{"formula": "1T-VBr2", "case": "ultrathin sheet, 4L", "xc": "PET-OMat-S+D3(BJ) (machine-learned potential)", "remark": "not the ground state", "energy of cleavage [J/m^2]": 0.29}